When Ru2Co2PtAl5 (P4mm) is calculated with PBE, the heat of formation is -0.70 eV per atom.
We ran PBEsol on VNbO5 (Cm) (-1.5% biaxial strain in the (001) plane) and found that its largest O–ligand distance in the first coordination shell is 2.160 angstrom.
We ran PET-OMAD-S (machine-learned potential) on AlGaIn4As6 (P3m1) (+2.4% biaxial strain in the (0001) plane) and found that its volume is 27.3 A^3/atom.
When ScLiO2 (R-3m) is calculated with PBEsol, the GH is 69.63 GPa, the E_Hill is 173.9 GPa, the maximum phonon frequency at Γ (simulation cell) is 568.3 cm-1, the ν_VRH is 0.249, the longitudinal sound velocity vl (polycrystalline) is 7.741 km/s and the transverse wave speed cT in a polycrystalline solid is 4.478 km/s.
When Al2YInN4 (P-42m) is calculated with PBEsol (remark: without LO-TO splitting), the maximum zone-center phonon frequency (no LO-TO splitting) is 657 cm-1.
We ran PBE on BiHg2Cl (R3m) and found that its heat of formation is -0.15 eV per atom.
When Ni4ErY3Sb4 (P-43m) is calculated with PBEsol, the DOS within ~0.4 eV of EF is 0.662 states/eV per atom, the degree of spin polarisation around EF is -58.15 % and the largest single-site spin moment (m_max) is 2.626 Bohr magnetons.
We ran rev-vdW-DF2 on Mo4Se5S3 (Cm) (-1% uniaxial strain along [010]) and found that its hole effective mass (harmonic mean over directions) is 0.951 mₑ, its total energy per atom referenced to zero strain is 1.179 meV atom⁻¹ and its uniaxial stress (+ tensile, − compressive) is -1.838 GPa.
When Zn2SSe (P-4m2) is calculated with PBEsol, the electron band mass is 0.12 mₑ.
We ran r2SCAN+D3(BJ) on Sb (Im-3m) and found that its bulk modulus B0 is 69 GPa. Experiment gives Sb (R-3m) a bulk modulus of 38.3 GPa (298 K).
When WRe (R-3m) (at 16 GPa) is calculated with LDA, the volume is 14.4 A^3/atom.
We ran PBEsol on GeSi11 (Cm) and found that its volume is 20.3 A^3/atom.
We ran HSE06 on GaSc3As4 (P3m1) (remark: doubtful: the k-points may have missed a band edge, or a crossing of bands) and found that its computed band gap Eg is 0.37 eV.
When Sr4SbNbS8 (C2/m) is calculated with PET-OMat-S (machine-learned potential), the volume is 26.6 A^3/atom.
When Si6Ge5C (Cm) (+1.8% shear strain between [001] and [010]) is calculated with PBEsol, the computed band gap Eg is 0.00 eV.
We ran PET-OMat-S (machine-learned potential) on wurtzite BeSe and found that its heat of formation is -0.80 eV per atom.